Calculated properties

hexagonal HfMoS<sub>4</sub> in P-6m2 by PBE+D3(BJ) => formation energy per atom -1.17 eV per atom
orthorhombic Ni<sub>3</sub>Cu in Cmmm by PBE => formation energy per atom 0.08 eV per atom
trigonal ordered PtSe<sub>1.5</sub>Te<sub>0.5</sub> in P-3m1 by r2SCAN+D3(BJ) => formation energy per atom -0.42 eV per atom
cubic RbNiF<sub>3</sub> by RPBE => formation energy per atom -2.34 eV per atom
monoclinic Y<sub>5</sub>ScTa<sub>2</sub>O<sub>14</sub> in C2/m by PBEsol => formation energy per atom -3.45 eV per atom
orthorhombic TiMo<sub>3</sub>Se<sub>8</sub> in Imm2 by LAK (remark: doubtful: it includes the strain energy of another functional's geometry) => formation energy per atom -0.70 eV per atom
ZnPbBi2 in P4/mmm by PBEsol => formation energy per atom 0.14 eV per atom
orthorhombic ordered Ta<sub>0.5</sub>Nb<sub>0.5</sub>N in Pmm2 by PBE => formation energy per atom -1.17 eV per atom
trigonal TiTaN<sub>2</sub> in P3m1 by PBEsol => formation energy per atom -1.17 eV per atom
spinel Co<sub>3</sub>O<sub>4</sub> by PBEsol => formation energy per atom -1.11 eV per atom; vs experiment: formation enthalpy -892 kJ/mol (cubic)
tetragonal Sr<sub>3</sub>HfSn<sub>2</sub>O<sub>9</sub> in P4/mmm by revTPSS (remark: doubtful: it includes the strain energy of another functional's geometry) => formation energy per atom -2.69 eV per atom
YScIn2N4 in P4/mmm by PET-OMAD-S (machine-learned potential) => formation energy per atom -0.85 eV per atom